Calculated properties

With DFT (r2SCAN), we obtain for Sr2Pt7O18 (space group P-1) a shear modulus of 69.8 GPa, a Young's modulus of 180 GPa, a Poisson ratio of 0.29, a density of 9.60 g/cm³, a hydrostatic bulk modulus of 138 GPa and a universal anisotropy index of 0.67.

With r2SCAN+rVV10, we obtain for BaAs2Se4 (space group Cc, monoclinic) a mean Bader basin volume (Ba) of 28.6 Å³, a mean Bader basin volume (As) of 21.4 Å³ and a mean Bader basin volume (Se) of 32.2 Å³.

With DFT (r2SCAN), we obtain for V4AsPN2 (space group P-6m2, hexagonal) a net magnetic moment of 0.00 μB/atom.

With DFT (r2SCAN), we obtain for Na5VO5 (space group Pbcm, orthorhombic) a distance to the next valence band of 0.00 eV.

Calculations on Sc5HfIn2 (space group Pbam, orthorhombic) with DFT (r2SCAN) yield a states at the Fermi level per eV per atom of its element (Sc 3d) of 0.75, a states at the Fermi level per eV per atom of its element (Hf 5d) of 0.73, a states at the Fermi level per eV per atom of its element (In 5s) of 0.010 and a states at the Fermi level per eV per atom of its element (In 5p) of 0.27.

Calculations on Hf4RuRh3 (space group I4/mmm, tetragonal) with DFT (r2SCAN) yield a formation energy of -0.86 eV/atom.

Calculations on RaCrTeO6 (space group C2, monoclinic) with DFT (r2SCAN) yield an electrons per atom (filled shells, O 2p) of 5.0 and a band centre from the valence band top (filled shells, O 2p) of -3.18 eV.

With DFT (r2SCAN), we obtain for FeCoNiIr (space group Pmmm, orthorhombic) a states at the Fermi level of 0.81 per eV per atom.